We ran HSE06 on monoclinic NaIn(AsO4)F (C2/c, no. 15) and found that its calculated energy band gap is 4.70 eV.
We ran HSE06 on orthorhombic RbDy2CuS4 (Cmcm, no. 63) (remark: 4f levels left out) and found that its calculated energy band gap is 1.95 eV.
We ran r2SCAN on cubic IrPdZnGa (F-43m, no. 216) and found that its total DOS at the Fermi energy calculated with SOC is 0.39 per eV per atom.
We ran r2SCAN on tetragonal MgRhPt2 (P4/mmm, no. 123) and found that its formation enthalpy is -0.51 eV per atom.